optB88-vdW//rev-vdW-DF2 gives the reaction Mo(CH2CHCH2)Cp(CO)2* → Mo(CH2CHCH2)Cp(CO)* + CO* on Mo(110) precovered with 1.1 (Cp) per nm² (1.75 nm² cell) (remark: the same calculation in rev-vdW-DF2 missed its lab check on clean surfaces' barriers; it may split as it lands) a barrier height from the adsorbed reactant to the transition state of 0.30 eV.
RPBE ΔSCF on r2SCAN+rVV10 geometries gives a C atom (in C4H13NSi2; bonded to 3 H and Si; one of 4 alike) of reacted SiMe3(NHSiMe3) (split into C4H13NSi2 (on Ir) and 2 × CH3 (on Ir)) on pristine Ir(111) (coverage 0.98 per nm²) (remark: not checked against measurements; other products may be lower; a charge-transfer final state, so the main line may lie higher) a core-level C 1s binding-energy shift (relative to C bonded to 3 H and Si in gaseous SiMe3(NHSiMe3), after adding the adsorbate-free surface's work function) of -0.15 eV.
B3LYP-D4/C-PCM gives the second transition state of water attack on the SiO2 model cluster Si(OH)3-OSi(OH)3 in aqueous solution (Si–O cleavage pathway) (1 further explicit water, in pure water, associative path; at this point: Si-O breaks and 2 H transfers) a silicon–oxygen separation along the bond to the leaving group of 1.803 angstrom and an imaginary-mode frequency νi (magnitude) of 207 1/cm.
transition-state theory on HSE06-D3(BJ)//r2SCAN+rVV10 predicts that the reaction O-H* + Ru(EtCp)2 → O-Ru(EtCp)* + EtCpH (Ru(EtCp)2 = bis(ethylcyclopentadienyl)ruthenium) at a full inhibitor layer of 1,3-dimethylimidazol-2-ylidene (bound by IMe + H* → C5H9N2*; 0.7 per nm²) on amorphous SiO2 with 4.1 OH per nm² (1.45 nm² cell, gas at 10 Pa) (remark: not checked against measurements; one patch of a glass that a learned potential made; the product can fall back, so it assumes a further step that takes 1 s; the slab has a lower form; with estimated vibrations) has a log10 of the net rate per site in s⁻¹ at 150 °C, for this reaction in the absence of competing ones of -20.7, a log10 of the net rate per site in s⁻¹ at 250 °C, for this reaction in the absence of competing ones of -17.3 and a log10 of the net rate per site in s⁻¹ at 350 °C, for this reaction in the absence of competing ones of -14.4.